DFT results

Formula  Symmetry  System  Functional  Remark  Computed band gap [eV]
Au2Ga2TeSe3  C2  -  r2SCANh  -  0.98
YScIn$_{2}$N$_{4}$  R3m  -2% [0001] uniaxial strain  DFT-HSE06  -  2.29
ordered Cd$_{0.5}$Zn$_{0.5}$GeO$_{2}$  Pm  -  DFT (LDA)  doubtful: it relaxed to a cell whose proportions differ from the given one's by over 8%  1.21
Bi$_{2}$S$_{2}$Te  C2/m  -  rVV10  -  0.91
ordered K$_{0.5}$Na$_{0.5}$CuTe$_{0.75}$Se$_{0.25}$  Cm  -  DFT-HSE06  -  1.22
LaSeO$_{3}$F  P$\bar{1}$  -  DFT-HSE06  -  5.68
niobium monotelluride  P6$_{3}$/mmc  -  HISS  -  0.00
ordered Sn$_{0.5}$Ge$_{2.5}$C  R3m  biaxial ε$_{∥}$ = -0.75%, (0001) plane  DFT-HSE06  -  0.00
CaMgSe$_{2}$  C2/m  -  HSE03  -  2.81
MnP-type nickel monogermanide  -  biaxial ε$_{∥}$ = +0.8%, (010) plane  DFT-HSE06  -  0.00
FrRb$_{2}$Ag$_{3}$Bi$_{2}$  R$\bar{3}$m  -  DFT-HSE06  -  1.40
Mo$_{2}$SnPb$_{3}$  Fmm2  -  DFT-PBEsol  -  0.00